Calculated properties

Q: What does PET-MAD-S 1.6 (machine-learned potential) give for the indium gallium phosphide InGa5P6 (Cm)?
A: The min. optical phonon freq. at Γ (imag. as negative) is 65.35 cm-1.

Task: estimate the rev-vdW-DF2 result for the zirconium tantalum niobium nitride ZrTa3Nb4N8 (P3m1).
Answer: mean density of states in a window of roughly ±0.4 eV centred on EF 0.230 states/eV per atom

Task: estimate the PBE+D3(BJ) result for the tantalum tungsten molybdenum selenide TaWMo2Se8 (Cm) (+2.25% uniaxial strain along [010]).
Answer: distance from Ta to its farthest first-shell neighbor 2.575 Å and average transverse strain -0.414 %

Q: What does DFT-r2SCAN give for NaBO2 (P2_1/c) (remark: doubtful)?
A: The hole conductivity effective mass (directional harmonic mean) is 2.992 m_0.